crystal & symmetry & system & functional & remark & result \\
\hline
CuHgBe2AlTe5 & #21 & H interstitial defect (H_i) & r2SCAN, against HSE06's band edges & - & donor ionization energy 1.31 eV; acceptor charge transition level referenced to the VBM 0.50 eV; trap depth of the deepest defect level, relative to the nearest band edge 0.50 eV; H⁺ interstitial formation energy at the top of the valence band (chemical potential from H2 gas) 1.26 eV \\
ordered Sc0.25Al0.75N & #65 & Cu interstitial defect (Cu_i) & a hydrogen-like model (on r2SCAN's band mass) & a hydrogen-like estimate & donor ionization energy 0.01 eV; trap depth of the deepest defect level, relative to the nearest band edge 0.01 eV \\